According to LDA, a two-dimensional crystal of VSnSe4 (+2% uniaxial strain along the shortest lattice vector) has a magnetic moment per atom of 0.00 μB per atom.
According to PW91+SOC, Si3GeSn2 (space group Imm2, no. 44) has an average DOS within approximately ±0.2 eV of the Fermi level of 0.068 states/eV per atom.
At the r2SCAN level, Ti4CN3 (space group C2/m, no. 12) (+2.25% (001) biaxial strain) shows an average DOS within approximately ±0.2 eV of the Fermi level of 0.373 states/eV per atom, a strain-induced change in total energy of 17.74 meV atom⁻¹ and a direction-averaged in-plane stress σ_ip (positive for tension) of 12.81 GPa.
At the LDA level, CdHgSe2 (space group R3m, no. 160) (-1% (0001) biaxial strain) shows a volume of 27.7 Å3/atom.
According to PET-OMAD-S (machine-learned potential), W2MoGeSi5 (space group Cm, no. 8) (+2% (001) biaxial strain) has a volume of 14.0 Å3/atom.
At the PBEsol level, AgLiTa2O6 (space group R3) shows a ΔH_f of -2.40 eV atom⁻¹.
According to WC, Cu2Ta2P3Cl3 (space group Amm2, no. 38) has a volume of 17.2 Å3/atom.
According to PBE, HfTi3O8 (space group Immm, no. 71) ((001)-plane biaxial strain: +3.6%, cell clamped out of plane) (remark: doubtful) has a m_e* of 1.16 m0.